Computed values

| crystal | symmetry | system | functional | electron effective mass [m_e] |
|---|---|---|---|---|
| orthorhombic ordered W0.75Mo0.25S2 | #44 | +2% biaxial strain in the (010) plane | r2SCAN meta-GGA | 0.53 |
| orthorhombic ordered Cd0.8Hg0.2S | #44 | - | DFT (PBEsol) | 0.08 |
| Sc3InN4 | C2/m | - | DFT (PBE) | 0.48 |
| PbSbS2Br | C2/m | +2% uniaxial strain along [100] | r2SCAN+rVV10 | 0.36 |
| zircon-type VLuO4 | - | - | r2SCAN meta-GGA | 1.17 |
| W4SSe7 | P3m1 | - | GFN1-xTB (tight binding) | 0.70 |
| matlockite (PbFCl) | #129 | -3% biaxial strain in the (001) plane | GLLB-SC | 0.53 |
| orthorhombic ordered Al0.75Ga0.25Sb0.5As0.5 | #42 | +1.6% biaxial strain in the (001) plane, other dimensions held | DFT (PBE) | 0.05 |